First-principles data

Calculations on Cs3TcN3 (space group C2/m) with r2SCAN+rVV10 yield a conduction-band effective mass at 11° from [101] of 0.59 mₑ, an electron effective mass along the b axis of 0.92 mₑ and a conduction-band effective mass at 3° from [10−1] of 1.3 mₑ.

Calculations on LiSrMnCl$_{6}$ (space group C2) with r2SCAN+U+rVV10 yield a m(Mn) of 3.80 μ_B.

With r2SCAN, we obtain for CuTa$_{2}$O$_{6}$ (space group Immm) a nearest-neighbour bond length d(Ta–O) of 1.94 angstrom and a nearest-neighbour bond length d(Cu–O) of 1.96 angstrom.

With r2SCAN, we obtain for Pd$_{2}$RhTe$_{4}$ (space group C2/m) an elastic shear modulus of 28.8 GPa, a Young's modulus E of 78.2 GPa, a Poisson's ratio σ of 0.36, a volumetric mass density of 8.55 g/cm³, a bulk modulus B of 89.7 GPa and a universal anisotropy factor A$_{U}$ of 0.43.

With r2SCAN, we obtain for CaRh$_{2}$Sn$_{2}$ (space group I4/mmm) an elastic shear modulus of 34.7 GPa, a Young's modulus E of 92.5 GPa, a Poisson's ratio σ of 0.33, a volumetric mass density of 7.40 g/cm³, a bulk modulus B of 91.6 GPa and a universal anisotropy factor A$_{U}$ of 0.27.

With r2SCAN+rVV10, we obtain for KUBr$_{6}$ (space group Cc) an electron effective mass for density of states calculations of 7.9 mₑ, an electron effective density of states (Nc) at 300 K of 5.6e+20 cm^-3, a separation between the lowest conduction band and the next one of the same spin of 0.00 eV, a hole DOS effective mass of 24 mₑ, an effective density of states in the valence band at 300 K of 2.9e+21 cm^-3 and an energy offset ΔE to the next same-spin valence band of 0.00 eV.

With r2SCAN, we obtain for KGa (space group Pnma) a magnitude of e²qQ/h at the Ga site of 47.2 MHz and a maximum gallium nuclear quadrupole resonance (NQR) frequency of 23.6 MHz.

With r2SCAN, we obtain for CuScSnTeSe$_{2}$ (space group Cmcm) a theoretical smallest valence-to-conduction band separation at the same k-point of 0.69 eV and a theoretical SOC-corrected band gap of 0.00 eV.

With r2SCAN, we obtain for DyRuB$_{2}$ (space group Pnma) an unscreened Drude plasma frequency ħω_p of 2.32 eV, an unscreened plasma energy (minimum over polarisation directions) of 2.20 eV, an energy of the lowest plasmon mode of 19.28 eV, a solar absorptance at zero transmittance of 50 %, a luminous transmittance of a 10 nm thick film of 24 % and a hyperbolic bandwidth of 0.00 eV.

Calculations on Y$_{4}$Ga$_{3}$Al (space group Pmm2) with r2SCAN yield an elastic stiffness C11 of 122 GPa, an elastic stiffness C12 of 54.1 GPa, an elastic stiffness C13 of 34.6 GPa, an elastic stiffness C22 of 106 GPa, an elastic stiffness C23 of 43.0 GPa and an elastic stiffness C33 of 141 GPa.

With r2SCAN, we obtain for Sm$_{2}$AlGe$_{6}$ (space group C2/m) a 4p-projected electron count per Ge site in the occupied bands of 2.7 and an occupied Ge 4p band center relative to the Fermi level of -3.60 eV.

Calculations on YZr$_{3}$ (space group Cmcm) with r2SCAN yield a V/N of 25.3 Å^3/atom.

Calculations on C$_{9}$H$_{19}$O$_{5}$P (space group P-1) with HSE06 yield a theoretical bandgap energy of 6.50 eV.

Calculations on CaBi2O5 (space group Pbca) with r2SCAN shifted to the HSE06 gap yield a long-wavelength index of refraction of 2.22, an ε$_{inf}$ of 4.93, a real refractive index (589 nm) of 2.41, a long-wavelength birefringence of 0.094, a birefringence at 589 nm of 0.196 and a direct-transition absorption onset at α = 1 × 10⁴ cm⁻¹ of 2.27 eV.

Calculations on C12H10Br2 (space group C2/c) with r2SCAN+rVV10 yield an E$_{hull}$ of 121 meV per atom, a cohesive energy (E$_{coh}$) of 4.98 eV/atom and a volumetric mass density of 2.09 g/cm³.

Calculations on SrGdFe$_{4}$C$_{4}$ (space group P4/mmm) with r2SCAN yield a magnitude of e²qQ/h at the Gd site of 488 MHz, a maximum gadolinium nuclear quadrupole resonance (NQR) frequency of 244 MHz, a principal EFG component V$_{zz}$ at the Fe site of 4.99 ×10²¹ V/m² and an electric field gradient asymmetry η at the iron nucleus of 0.09.